First-principles data

[PBEsol+DMFT] monoclinic Na2 Ni3 in C2/m: computed bandgap energy = 0.00 eV
[HSE06 hybrid DFT] tetragonal Al1 As1 B2 P2 in I4̄m2, (001)-plane biaxial strain: +2%: computed bandgap energy = 1.39 eV